DFT results

| Compound | Symmetry | Theory | Result | observed |
|---|---|---|---|---|
| NiAs-type PtBi | P63/mmc | r2SCAN+rVV10 | density 14.79 g cm⁻³; formation energy ΔE_cp relative to the most competing phases -55 meV/atom; crystal binding energy relative to isolated atoms 4.60 eV per atom; electronic density of states at the Fermi level N(E_F) 0.44 per eV per atom | - |
| Mg2TeS | Pna21 | r2SCAN+rVV10 | density 3.15 g cm⁻³; formation energy ΔE_cp relative to the most competing phases 45 meV/atom; crystal binding energy relative to isolated atoms 3.62 eV per atom | - |
| K₃Nd₄InTe₈ | No. 166 | r2SCAN+rVV10 | density 5.21 g cm⁻³; formation energy ΔE_cp relative to the most competing phases 12 meV/atom | - |
| Tl₂HgS₂ | No. 2 | r2SCAN+rVV10 | density 8.12 g cm⁻³; crystal binding energy relative to isolated atoms 2.64 eV per atom | - |
| Y6BeI12 | R-3 | PBEsol | density 4.91 g cm⁻³; formation energy ΔE_cp relative to the most competing phases 52 meV/atom | - |
| fluorite-type copper dialuminide | - | r²SCAN | density 4.14 g cm⁻³; formation energy ΔE_cp relative to the most competing phases -51 meV/atom; crystal binding energy relative to isolated atoms 3.90 eV per atom; electronic density of states at the Fermi level N(E_F) 0.27 per eV per atom | CuAl2 (θ, tetragonal, I4/mcm): density 4.34 g/cm³ |
| RuOs₂GaAlSi₃ | No. 2 | r²SCAN | density 9.71 g cm⁻³; formation energy ΔE_cp relative to the most competing phases 19 meV/atom; crystal binding energy relative to isolated atoms 5.89 eV per atom | - |
| Zn4B6O13 | I-43m | r²SCAN | density 4.27 g cm⁻³; formation energy ΔE_cp relative to the most competing phases -39 meV/atom; crystal binding energy relative to isolated atoms 5.78 eV per atom | - |
| Cu₂HgSnTe₃S | No. 8 | r2SCAN+rVV10 | density 6.53 g cm⁻³; formation energy ΔE_cp relative to the most competing phases 35 meV/atom; crystal binding energy relative to isolated atoms 3.08 eV per atom; electronic density of states at the Fermi level N(E_F) 0.02 per eV per atom | - |
| LaNiO₂ | No. 123 | r²SCAN | density 7.26 g cm⁻³; formation energy ΔE_cp relative to the most competing phases 145 meV/atom; crystal binding energy relative to isolated atoms 6.02 eV per atom; electronic density of states at the Fermi level N(E_F) 0.10 per eV per atom | - |
| CaC₆ | No. 191 | r²SCAN | density 2.56 g cm⁻³; formation energy ΔE_cp relative to the most competing phases 42 meV/atom; crystal binding energy relative to isolated atoms 6.88 eV per atom; electronic density of states at the Fermi level N(E_F) 0.22 per eV per atom | - |
| silicon telluride (Si₂Te₃) | No. 162 | r2SCAN+rVV10 | density 5.15 g cm⁻³; formation energy ΔE_cp relative to the most competing phases 97 meV/atom; crystal binding energy relative to isolated atoms 3.43 eV per atom; electronic density of states at the Fermi level N(E_F) 0.41 per eV per atom | Si2Te3 (hexagonal, P-31c): density 4.5 g/cm³ |